Relaxed structures from a DFT study of a Si vacancy near the interface of Al2O3 on 4H-SiC(0001)

They can include metastable forms and reference structures, such as a clean host or a free molecule. Learned potentials proposed many of the starting structures, and made any amorphous part.

A periodic cell (Al50C75H4O81Si74, charge -1, net moment 1 μB), relaxed in r2SCAN:
284
Lattice="11.0974 0 0 -0.4268 11.0892 0 0.2194 0.2714 24.2736" pbc="T T T"
C 8.192 0.796 0.119
C 10.335 3.075 0.235
C 7.317 3.742 0.224
C 4.289 4.435 0.18
C 6.497 6.652 0.21
C 0.466 8.181 0.249
C 8.719 8.91 0.204
C 5.601 9.632 0.152
C 0.084 0.087 0.292
C 5.182 1.521 0.321
C 3.444 7.506 0.285
C 2.61 10.465 0.291
C 2.224 2.333 0.396
C 1.303 5.228 0.403
C 9.459 5.968 0.45
Si 6.932 8.408 0.733
Si 6.493 0.265 0.797
Si 8.612 2.518 0.802
Si 4.755 6.191 0.773
Si 9.023 10.677 0.841
Si 0.47 1.835 0.901
Si 5.611 3.274 0.865
Si 7.72 5.445 0.926
Si 1.737 6.998 0.914
Si 3.957 9.196 0.913
Si 0.899 9.886 0.902
Si 3.503 1.064 0.991
Si 2.653 4.055 1.029
Si 9.921 7.69 1.003
Si 10.711 4.734 1.073
C 6.999 8.468 2.598
C 6.48 0.304 2.711
C 8.604 2.525 2.732
C 4.759 6.239 2.691
C 9.055 10.674 2.739
C 3.482 1.053 2.831
C 0.505 1.805 2.792
C 5.602 3.282 2.778
C 7.709 5.471 2.817
C 1.792 6.953 2.826
C 3.939 9.201 2.782
C 0.948 9.908 2.795
C 2.635 4.037 2.881
C 10.719 4.74 2.9
C 9.9 7.696 2.854
Si 7.335 10.165 3.343
Si 1.769 0.548 3.428
Si 9.876 1.304 3.396
Si 6.892 2.034 3.37
Si 8.984 4.244 3.445
Si 5.973 5.03 3.444
Si 8.154 7.218 3.409
Si 5.33 7.959 3.35
Si 2.256 8.682 3.442
Si 10.319 9.433 3.421
Si 4.361 10.902 3.421
Si 3.914 2.779 3.453
Si 0.918 3.515 3.476
Si 3.125 5.768 3.474
Si 0.084 6.476 3.479
C 7.269 10.162 5.238
C 1.754 0.538 5.316
C 9.85 1.29 5.297
C 6.87 2.054 5.279
C 3.881 2.754 5.335
C 0.896 3.508 5.348
C 8.953 4.268 5.328
C 8.051 7.241 5.291
C 2.312 8.665 5.335
C 10.313 9.423 5.307
C 4.327 10.933 5.301
C 5.834 5.075 5.396
C 3.223 5.727 5.415
C 0.083 6.471 5.35
Si 6.53 8.483 5.812
Si 6.453 0.315 5.903
Si 3.459 1.027 5.938
Si 0.465 1.766 5.941
Si 8.564 2.529 5.928
Si 5.577 3.265 5.941
Si 7.639 5.529 5.933
Si 9.816 7.706 5.923
Si 0.952 9.887 5.939
Si 8.982 10.631 5.906
Si 2.62 3.99 5.961
Si 10.695 4.748 5.95
Si 1.837 6.954 5.968
Si 4.075 9.199 6.031
C 4.634 5.824 6.099
C 4.711 6.149 7.644
C 6.431 0.283 7.801
C 3.446 1.027 7.826
C 0.46 1.758 7.826
C 8.556 2.51 7.819
C 5.593 3.244 7.823
C 2.591 3.976 7.84
C 10.697 4.727 7.832
C 7.713 5.478 7.808
C 1.744 6.937 7.84
C 9.839 7.695 7.8
C 6.816 8.416 7.775
C 0.895 9.889 7.822
C 8.978 10.639 7.795
C 3.857 9.185 7.898
Si 8.121 0.776 8.435
Si 5.161 1.517 8.435
Si 10.265 2.991 8.439
Si 4.304 4.466 8.436
Si 9.413 5.979 8.44
Si 6.413 6.695 8.392
Si 3.461 7.423 8.414
Si 0.452 8.165 8.447
Si 8.524 8.904 8.406
Si 10.695 11.109 8.427
Si 2.171 2.253 8.457
Si 7.293 3.768 8.453
Si 1.311 5.21 8.462
Si 5.581 9.645 8.475
Si 2.584 10.401 8.482
C 8.1 0.772 10.338
C 5.157 1.535 10.311
C 10.253 2.976 10.324
C 4.307 4.472 10.337
C 9.433 5.99 10.314
C 6.424 6.686 10.307
C 3.45 7.415 10.331
C 0.464 8.151 10.347
C 8.545 8.921 10.303
C 10.701 11.101 10.315
C 2.176 2.264 10.372
C 7.303 3.784 10.371
C 1.308 5.191 10.368
C 5.569 9.649 10.384
C 2.581 10.417 10.388
Si 0.45 1.744 10.905
Si 8.536 2.492 10.898
Si 5.604 3.254 10.922
Si 10.668 4.719 10.944
Si 4.744 6.201 10.944
Si 8.971 10.637 10.902
Si 6.389 0.283 10.99
Si 3.467 1.054 10.975
Si 2.604 3.99 10.95
Si 7.757 5.532 11.018
Si 1.738 6.906 10.955
Si 9.832 7.712 10.952
Si 6.847 8.403 10.983
Si 3.859 9.147 10.95
Si 0.88 9.872 10.957
H 0.473 1.688 12.381
H 4.714 6.176 12.438
O 10.566 4.668 12.53
O 9.054 10.724 12.541
O 6.166 0.339 12.625
O 8.418 2.436 12.565
O 5.597 3.19 12.599
O 2.762 4.009 12.635
O 1.829 6.866 12.625
O 9.726 7.888 12.611
O 6.888 8.259 12.585
O 3.728 9.228 12.614
O 0.855 9.676 12.606
O 3.622 1.15 12.657
O 7.975 5.695 12.655
Al 8.097 7.419 13.547
Al 4.232 10.809 13.473
Al 4.008 2.903 13.564
Al 9.552 1.046 13.741
Al 9.339 4.109 13.657
Al 2.001 8.483 13.667
Al 10.154 9.431 13.682
Al 6.892 2.362 13.755
Al 2.545 5.428 13.92
O 10.312 2.623 14.133
O 10.468 11.122 14.407
O 7.953 1.03 14.608
O 7.727 3.773 14.596
O 8.683 8.908 14.612
O 2.706 10.146 14.597
O 5.138 1.967 14.652
O 3.926 4.401 14.731
O 2.869 7.088 14.726
O 0.459 8.753 14.776
O 2.019 1.689 14.88
Al 1.084 11.061 14.861
Al 0.693 2.815 15.049
O 1.256 4.562 14.955
O 9.754 5.232 15.05
O 5.145 10.459 15.132
O 7.609 6.819 15.234
Al 7.936 5.141 15.734
Al 6.677 11.18 15.777
Al 0.129 5.501 15.976
Al 3.818 9.619 16.065
Al 8.138 8.383 16.216
Al 4.734 1.388 16.254
Al 4.436 4.403 16.416
Al 2.837 7.168 16.484
O 10.949 2.408 16.631
O 0.972 6.894 16.631
Al 0.365 8.62 16.602
O 0.58 10.68 16.608
O 6.227 4.387 16.762
O 4.529 8.005 16.82
O 2.31 8.889 16.845
O 6.394 1.381 16.901
O 7.359 10.013 16.893
O 3.466 11.126 17.023
O 4.043 2.785 17.14
O 9.694 8.453 17.154
O 8.886 5.085 17.322
O 3.25 5.542 17.266
Al 0.225 0.952 17.542
O 0.341 4.715 17.635
Al 6.84 2.95 17.7
O 7.285 7.446 17.71
Al 10.03 3.586 17.755
Al 1.912 10.447 17.854
O 8.522 2.641 18.088
Al 5.625 7.784 18.205
O 1.835 1.107 18.362
Al 1.872 5.183 18.413
Al 8.656 6.506 18.364
O 9.633 11.244 18.508
Al 3.266 2.125 18.584
O 0.585 9.074 18.603
Al 7.12 10.318 18.68
O 5.534 9.492 18.876
Al 9.903 9.108 18.987
O 10.625 2.638 19.238
O 2.368 3.57 19.201
Al 9.147 1.473 19.401
O 6.16 3.47 19.364
O 9.838 7.256 19.434
O 2.688 10.01 19.355
O 4.597 1.2 19.472
O 5.357 6.469 19.52
O 7.37 0.817 19.552
O 8.171 9.286 19.598
O 1.693 6.442 19.686
Al 4.304 10.481 19.668
O 8.139 5.533 19.768
Al 1.772 8.431 19.842
Al 6.48 5.129 19.947
Al 1.004 2.852 20.119
Al 5.909 2.061 20.468
O 3.37 8.135 20.615
O 10.209 9.771 20.842
Al 9.444 6.298 20.933
O 1.529 1.38 21.025
Al 4.428 6.905 21.075
O 9.63 1.186 21.204
O 0.689 4.187 21.205
Al 1.529 5.81 21.439
Al 8.565 9.202 21.391
O 4.531 10.329 21.425
Al 11.169 0.272 21.492
O 1.358 9.102 21.537
O 4.42 2.561 21.608
O 3.433 5.47 21.602
O -0.051 6.84 21.746
O 8.306 7.418 21.728
O 7.209 2.349 21.792
O 6.46 5.156 21.782
O 5.74 7.889 21.848
O 9.261 4.702 22.024
O 7.31 10.364 21.964
Al 2.97 1.451 22.142
Al 3.034 9.342 22.054
Al 8.275 0.957 22.385
Al 7.664 3.966 22.534
Al 5.782 9.615 22.472
Al 3.946 4.068 22.634
Al 6.899 6.797 22.567
Al 0.064 8.468 22.599
Al 10.857 4.215 22.756
O 2.776 10.967 23.028
O 0.452 0.415 23.139
O 3.512 8.03 23.126
O 9.476 9.182 23.066
O 2.606 2.832 23.189
O 1.247 5.271 23.239
H 5.367 1.8 23.501
H 9.705 6.279 23.634

A periodic cell (Al50C75H4O81Si74), relaxed in r2SCAN:
284
Lattice="11.0974 0 0 -0.4268 11.0892 0 0.2194 0.2714 24.2736" pbc="T T T"
C 8.191 0.803 0.118
C 10.335 3.082 0.234
C 7.317 3.75 0.224
C 4.289 4.45 0.193
C 6.494 6.662 0.217
C 0.464 8.194 0.232
C 8.714 8.919 0.215
C 5.599 9.64 0.161
C 0.082 0.095 0.29
C 5.182 1.534 0.328
C 3.443 7.519 0.294
C 2.609 10.478 0.296
C 2.226 2.344 0.399
C 1.3 5.236 0.398
C 9.458 5.976 0.447
Si 6.929 8.416 0.735
Si 6.493 0.277 0.794
Si 8.612 2.526 0.797
Si 4.753 6.205 0.776
Si 9.021 10.688 0.838
Si 0.471 1.844 0.896
Si 5.612 3.288 0.868
Si 7.721 5.451 0.92
Si 1.73 7.008 0.901
Si 3.954 9.207 0.915
Si 0.896 9.895 0.891
Si 3.504 1.076 0.995
Si 2.651 4.067 1.03
Si 9.927 7.697 0.99
Si 10.71 4.74 1.067
C 6.997 8.477 2.618
C 6.48 0.315 2.715
C 8.603 2.531 2.731
C 4.76 6.265 2.719
C 9.057 10.683 2.74
C 3.486 1.061 2.839
C 0.508 1.813 2.79
C 5.602 3.3 2.786
C 7.71 5.478 2.818
C 1.788 6.957 2.82
C 9.906 7.703 2.845
C 3.937 9.206 2.798
C 0.945 9.917 2.787
C 2.637 4.05 2.885
C 10.718 4.744 2.898
Si 5.328 7.992 3.342
Si 7.343 10.186 3.338
Si 1.768 0.556 3.424
Si 9.879 1.315 3.393
Si 6.892 2.048 3.369
Si 8.984 4.246 3.442
Si 8.173 7.215 3.389
Si 2.233 8.684 3.426
Si 10.319 9.44 3.413
Si 4.363 10.913 3.419
Si 3.915 2.79 3.454
Si 0.919 3.522 3.474
Si 5.973 5.05 3.453
Si 3.12 5.78 3.483
Si 0.083 6.477 3.471
C 7.285 10.175 5.238
C 1.754 0.538 5.314
C 9.853 1.301 5.294
C 6.86 2.062 5.28
C 3.882 2.755 5.336
C 0.896 3.513 5.348
C 8.946 4.267 5.326
C 0.079 6.462 5.344
C 8.098 7.226 5.279
C 2.247 8.655 5.321
C 10.304 9.428 5.301
C 4.334 10.898 5.305
C 5.817 5.134 5.405
C 3.225 5.738 5.429
Si 6.711 8.45 5.784
Si 6.454 0.319 5.909
Si 3.457 1.022 5.942
Si 0.467 1.772 5.943
Si 8.56 2.53 5.931
Si 5.566 3.28 5.95
Si 7.642 5.523 5.941
Si 9.846 7.706 5.923
Si 0.924 9.896 5.94
Si 8.995 10.649 5.907
Si 2.617 3.987 5.973
Si 10.69 4.743 5.953
Si 1.813 6.939 5.974
Si 3.926 9.186 5.998
C 4.61 5.838 6.133
C 4.695 6.129 7.653
C 6.802 8.411 7.728
C 6.429 0.281 7.796
C 3.447 1.018 7.822
C 0.458 1.755 7.825
C 8.553 2.508 7.818
C 5.59 3.244 7.824
C 2.587 3.968 7.845
C 10.692 4.722 7.832
C 7.709 5.477 7.808
C 1.736 6.929 7.841
C 9.837 7.691 7.794
C 0.891 9.883 7.818
C 8.977 10.64 7.79
C 3.862 9.156 7.856
Si 8.12 0.775 8.437
Si 5.16 1.515 8.436
Si 10.262 2.986 8.443
Si 9.411 5.974 8.442
Si 6.402 6.685 8.389
Si 3.453 7.404 8.424
Si 8.526 8.905 8.393
Si 10.695 11.108 8.432
Si 2.167 2.244 8.463
Si 7.291 3.764 8.46
Si 4.296 4.449 8.452
Si 1.304 5.201 8.47
Si 0.448 8.159 8.452
Si 5.576 9.642 8.454
Si 2.583 10.391 8.469
C 8.097 0.768 10.333
C 5.155 1.53 10.306
C 10.249 2.97 10.325
C 4.303 4.465 10.344
C 9.428 5.986 10.31
C 6.417 6.687 10.292
C 3.441 7.408 10.329
C 0.457 8.144 10.344
C 8.534 8.917 10.285
C 10.7 11.094 10.315
C 2.174 2.255 10.372
C 7.299 3.782 10.373
C 1.302 5.183 10.372
C 5.563 9.639 10.354
C 2.583 10.404 10.37
Si 0.447 1.738 10.909
Si 8.532 2.488 10.903
Si 5.601 3.246 10.93
Si 10.661 4.714 10.947
Si 4.74 6.197 10.943
Si 9.825 7.708 10.948
Si 3.857 9.137 10.945
Si 8.967 10.633 10.9
Si 6.385 0.273 10.98
Si 3.468 1.043 10.973
Si 2.599 3.981 10.959
Si 7.75 5.534 11.017
Si 1.731 6.899 10.96
Si 6.84 8.401 10.972
Si 0.88 9.862 10.954
H 0.471 1.682 12.383
H 4.723 6.18 12.435
O 10.551 4.667 12.531
O 9.051 10.718 12.536
O 6.162 0.31 12.609
O 3.622 1.133 12.65
O 8.417 2.43 12.565
O 5.593 3.178 12.601
O 2.757 3.999 12.639
O 7.95 5.715 12.646
O 1.824 6.859 12.625
O 9.716 7.892 12.601
O 6.879 8.271 12.572
O 3.735 9.22 12.602
O 0.863 9.666 12.599
Al 8.082 7.425 13.544
Al 4.237 10.792 13.47
Al 3.997 2.886 13.574
Al 9.553 1.036 13.742
Al 9.35 4.094 13.675
Al 1.994 8.472 13.673
Al 10.155 9.423 13.684
Al 6.893 2.366 13.765
Al 2.546 5.418 13.93
O 10.319 2.612 14.135
O 10.478 11.116 14.395
O 7.951 1.025 14.603
O 5.141 1.955 14.649
O 7.732 3.774 14.592
O 8.677 8.91 14.607
O 2.706 10.136 14.589
O 3.926 4.391 14.731
O 2.869 7.08 14.725
O 0.454 8.736 14.771
O 2.033 1.695 14.865
Al 1.094 11.067 14.858
O 1.255 4.558 14.957
Al 0.699 2.811 15.053
O 9.756 5.226 15.055
O 5.149 10.446 15.125
O 7.609 6.819 15.231
Al 7.934 5.141 15.736
Al 6.678 11.172 15.774
Al 0.131 5.499 15.981
Al 3.821 9.613 16.061
Al 8.141 8.382 16.216
Al 4.739 1.386 16.256
Al 4.44 4.401 16.417
Al 2.84 7.165 16.485
O 10.958 2.401 16.633
O 0.976 6.89 16.636
Al 0.369 8.615 16.599
O 0.587 10.682 16.601
O 6.233 4.383 16.756
O 4.531 8.003 16.819
O 2.31 8.886 16.838
O 6.399 1.376 16.898
O 7.364 10.012 16.894
O 3.47 11.122 17.016
O 4.048 2.783 17.14
O 9.7 8.455 17.149
O 8.885 5.078 17.325
O 3.254 5.539 17.265
Al 0.233 0.947 17.548
O 0.342 4.711 17.637
Al 6.848 2.947 17.696
O 7.291 7.445 17.71
Al 10.034 3.58 17.755
Al 1.919 10.444 17.848
O 8.529 2.63 18.084
Al 5.63 7.784 18.2
O 1.843 1.102 18.366
Al 1.875 5.183 18.41
Al 8.657 6.499 18.364
O 9.647 11.235 18.521
Al 3.27 2.126 18.584
O 0.587 9.078 18.605
Al 7.123 10.318 18.679
O 5.541 9.489 18.879
Al 9.906 9.103 18.982
O 10.629 2.634 19.241
O 2.373 3.57 19.202
O 2.702 9.999 19.343
Al 9.153 1.469 19.4
O 6.168 3.468 19.36
O 9.838 7.257 19.431
O 4.6 1.201 19.475
O 5.362 6.467 19.515
O 7.372 0.816 19.556
O 8.179 9.294 19.602
O 1.698 6.444 19.683
Al 4.311 10.483 19.664
O 8.143 5.531 19.774
Al 1.779 8.433 19.838
Al 6.484 5.126 19.944
Al 1.01 2.853 20.119
Al 5.919 2.059 20.462
O 3.369 8.131 20.628
Al 9.447 6.302 20.931
O 10.215 9.745 20.879
O 1.537 1.382 21.032
Al 4.435 6.901 21.061
O 9.634 1.175 21.204
O 0.693 4.191 21.204
Al 1.531 5.817 21.434
Al 8.553 9.202 21.393
O 4.527 10.333 21.425
Al 11.177 0.27 21.489
O 1.368 9.124 21.531
O 4.431 2.567 21.613
O 3.437 5.476 21.608
O -0.048 6.851 21.743
O 8.306 7.417 21.732
O 7.215 2.351 21.794
O 6.457 5.156 21.784
O 5.738 7.889 21.851
O 9.263 4.706 22.028
O 7.301 10.365 21.97
Al 2.984 1.456 22.14
Al 3.038 9.346 22.052
Al 8.277 0.957 22.379
Al 7.667 3.969 22.528
Al 5.774 9.614 22.473
Al 3.955 4.076 22.633
Al 6.897 6.797 22.566
Al 0.048 8.499 22.565
Al 10.86 4.217 22.75
O 2.789 10.975 23.042
O 0.45 0.411 23.139
O 3.524 8.054 23.141
O 9.452 9.187 23.082
O 2.62 2.836 23.196
O 1.246 5.272 23.239
H 5.368 1.818 23.508
H 9.707 6.284 23.631

A periodic cell (Al50C75H4O81Si74, charge -4), relaxed in r2SCAN:
284
Lattice="11.0974 0 0 -0.4268 11.0892 0 0.2194 0.2714 24.2736" pbc="T T T"
C 8.175 0.783 0.126
C 10.322 3.063 0.227
C 7.311 3.73 0.213
C 4.28 4.418 0.159
C 6.489 6.639 0.213
C 3.434 7.481 0.242
C 0.444 8.185 0.21
C 8.687 8.897 0.244
C 5.586 9.612 0.169
C 0.055 0.077 0.292
C 5.171 1.492 0.3
C 2.584 10.451 0.28
C 2.206 2.318 0.376
C 1.294 5.218 0.382
C 9.467 5.96 0.415
Si 6.477 0.245 0.826
Si 8.599 2.509 0.817
Si 4.742 6.169 0.794
Si 6.897 8.379 0.798
Si 0.455 1.825 0.906
Si 5.599 3.247 0.854
Si 7.734 5.439 0.915
Si 1.716 6.996 0.886
Si 3.919 9.177 0.895
Si 0.87 9.881 0.897
Si 8.999 10.665 0.868
Si 3.49 1.051 0.987
Si 2.642 4.034 1.016
Si 9.914 7.679 1.004
Si 10.71 4.728 1.077
C 6.464 0.274 2.728
C 8.594 2.51 2.734
C 5.594 3.245 2.727
C 4.737 6.208 2.685
C 6.917 8.42 2.684
C 3.871 9.188 2.739
C 3.469 1.039 2.821
C 0.487 1.794 2.784
C 2.626 4.003 2.832
C 7.74 5.464 2.768
C 1.755 6.961 2.757
C 9.884 7.691 2.842
C 0.904 9.914 2.774
C 9.016 10.653 2.754
C 10.723 4.728 2.893
Si 1.755 0.545 3.426
Si 9.863 1.29 3.408
Si 6.876 2.018 3.39
Si 3.916 2.783 3.441
Si 6.021 4.979 3.441
Si 8.149 7.185 3.413
Si 5.182 7.929 3.402
Si 2.19 8.67 3.413
Si 10.293 9.425 3.429
Si 7.303 10.128 3.4
Si 4.336 10.876 3.429
Si 0.929 3.509 3.488
Si 8.986 4.234 3.461
Si 3.057 5.746 3.479
Si 0.079 6.468 3.486
C 6.155 4.85 5.206
C 2.872 5.689 5.241
C 5.215 8.121 5.17
C 1.755 0.542 5.31
C 9.87 1.285 5.301
C 6.881 1.975 5.289
C 3.901 2.774 5.313
C 9.043 4.234 5.336
C 8.146 7.196 5.295
C 2.183 8.679 5.296
C 10.297 9.428 5.311
C 7.339 10.143 5.291
C 4.301 10.915 5.307
C 0.916 3.469 5.351
C 0.03 6.483 5.352
Si 6.458 0.265 5.904
Si 3.473 1.06 5.917
Si 0.477 1.771 5.934
Si 8.571 2.516 5.917
Si 5.624 3.303 5.892
Si 2.647 4.06 5.914
Si 10.741 4.731 5.941
Si 7.675 5.459 5.9
Si 1.8 6.923 5.922
Si 9.838 7.692 5.925
Si 6.819 8.398 5.891
Si 3.93 9.127 5.889
Si 0.919 9.896 5.923
Si 9.01 10.653 5.917
C 6.446 0.278 7.808
C 3.465 1.042 7.813
C 0.482 1.765 7.827
C 8.575 2.509 7.821
C 5.615 3.259 7.808
C 2.622 3.997 7.824
C 10.729 4.731 7.837
C 7.738 5.48 7.81
C 1.761 6.948 7.831
C 9.86 7.703 7.816
C 6.868 8.423 7.812
C 3.891 9.166 7.816
C 0.912 9.897 7.819
C 9.011 10.65 7.813
C 4.75 6.218 8.031
Si 8.138 0.779 8.425
Si 5.184 1.542 8.409
Si 2.2 2.285 8.43
Si 10.288 3 8.425
Si 7.305 3.78 8.435
Si 4.342 4.531 8.412
Si 1.352 5.226 8.443
Si 9.431 5.975 8.433
Si 6.42 6.686 8.442
Si 3.498 7.413 8.429
Si 0.482 8.162 8.438
Si 8.56 8.916 8.43
Si 5.592 9.636 8.449
Si 2.626 10.399 8.434
Si 10.726 11.123 8.425
C 8.119 0.775 10.341
C 5.181 1.538 10.302
C 10.274 2.985 10.323
C 9.468 5.994 10.327
C 8.571 8.933 10.328
C 10.725 11.113 10.321
C 2.192 2.274 10.363
C 7.327 3.79 10.38
C 4.324 4.442 10.359
C 1.342 5.205 10.373
C 6.506 6.697 10.387
C 3.43 7.463 10.384
C 0.48 8.165 10.357
C 5.584 9.641 10.393
C 2.609 10.425 10.365
Si 3.487 1.067 10.944
Si 0.474 1.757 10.893
Si 8.555 2.499 10.88
Si 5.62 3.261 10.911
Si 2.635 3.995 10.941
Si 10.711 4.728 10.936
Si 4.758 6.207 10.872
Si 0.907 9.885 10.94
Si 8.996 10.648 10.895
Si 6.403 0.285 10.975
Si 7.798 5.533 11.04
Si 1.758 6.924 10.966
Si 9.859 7.72 10.95
Si 6.876 8.403 11.017
Si 3.866 9.154 10.962
H 0.485 1.701 12.375
H 4.694 6.169 12.388
O 10.621 4.662 12.531
O 9.076 10.736 12.545
O 6.188 0.367 12.629
O 3.633 1.17 12.644
O 8.443 2.433 12.564
O 5.636 3.19 12.606
O 2.761 4.011 12.649
O 9.754 7.9 12.625
O 6.929 8.291 12.633
O 3.731 9.272 12.64
O 0.881 9.712 12.609
O 8.069 5.652 12.705
O 1.815 6.869 12.658
Al 4.039 2.934 13.528
Al 4.24 10.857 13.466
Al 9.332 4.159 13.614
Al 8.14 7.423 13.555
Al 2.036 8.511 13.643
Al 9.557 1.082 13.719
Al 6.91 2.355 13.727
Al 10.155 9.462 13.663
Al 2.557 5.453 13.887
O 10.303 2.658 14.143
O 10.449 11.146 14.426
O 7.963 1.037 14.613
O 5.12 1.963 14.645
O 7.73 3.767 14.607
O 8.717 8.909 14.632
O 2.717 10.169 14.622
O 3.941 4.421 14.727
O 2.89 7.112 14.734
O 0.483 8.816 14.779
O 1.994 1.665 14.916
Al 1.067 11.035 14.855
Al 0.693 2.82 15.036
O 1.275 4.567 14.965
O 9.76 5.256 15.044
O 7.618 6.83 15.248
O 5.148 10.479 15.15
Al 7.951 5.145 15.714
Al 6.679 11.199 15.781
Al 0.14 5.507 15.961
Al 3.815 9.632 16.065
Al 4.722 1.39 16.243
Al 8.139 8.394 16.22
Al 4.427 4.41 16.41
Al 2.833 7.18 16.484
O 10.941 2.423 16.634
O 0.963 6.914 16.612
Al 0.36 8.641 16.597
O 0.568 10.674 16.624
O 6.209 4.399 16.773
O 4.526 8.013 16.838
O 6.383 1.398 16.898
O 2.311 8.898 16.868
O 7.359 10.026 16.897
O 3.464 11.134 17.039
O 4.034 2.791 17.138
O 9.692 8.469 17.162
O 8.877 5.084 17.313
O 3.239 5.55 17.271
Al 0.217 0.959 17.53
O 0.335 4.733 17.634
Al 6.826 2.964 17.7
Al 10.023 3.595 17.748
O 7.271 7.457 17.723
Al 1.908 10.46 17.858
O 8.509 2.654 18.086
Al 5.608 7.785 18.233
O 1.825 1.123 18.355
Al 1.867 5.185 18.42
Al 8.625 6.489 18.362
O 9.631 11.263 18.512
Al 3.263 2.126 18.581
O 0.576 9.066 18.615
Al 7.117 10.321 18.683
O 5.53 9.501 18.883
Al 9.898 9.078 18.996
O 10.608 2.656 19.236
O 2.36 3.569 19.201
Al 9.133 1.484 19.398
O 6.139 3.473 19.366
O 9.818 7.233 19.419
O 2.661 10.049 19.375
O 7.365 0.82 19.535
O 4.593 1.198 19.47
O 5.341 6.477 19.543
O 8.173 9.293 19.601
O 1.683 6.448 19.686
Al 4.293 10.476 19.683
O 8.115 5.513 19.756
Al 1.776 8.427 19.835
Al 6.453 5.133 19.963
Al 0.989 2.855 20.118
Al 5.89 2.068 20.476
O 3.401 8.162 20.556
Al 9.427 6.279 20.929
O 10.199 9.747 20.873
O 1.5 1.376 21.018
Al 4.403 6.93 21.137
O 9.605 1.186 21.193
O 0.663 4.192 21.188
Al 1.5 5.812 21.445
Al 8.537 9.195 21.408
O 4.529 10.334 21.437
Al 11.137 0.277 21.489
O 1.357 9.053 21.52
O 4.4 2.562 21.592
O 3.409 5.47 21.591
O 11.016 6.84 21.728
O 8.285 7.404 21.697
O 7.196 2.346 21.782
O 6.452 5.157 21.785
O 5.755 7.904 21.844
O 9.247 4.69 22.002
Al 3.02 9.344 22.044
O 7.288 10.374 21.951
Al 2.954 1.446 22.133
Al 8.262 0.957 22.404
Al 7.652 3.962 22.542
Al 5.776 9.616 22.499
Al 3.918 4.067 22.639
Al 6.894 6.799 22.583
Al 0.023 8.48 22.586
Al 10.839 4.211 22.763
O 2.726 10.957 22.997
O 0.381 0.38 23.132
O 3.518 7.987 23.057
O 9.406 9.152 23.084
O 2.573 2.825 23.158
O 1.228 5.264 23.215
H 5.367 1.735 23.48
H 9.75 6.283 23.602
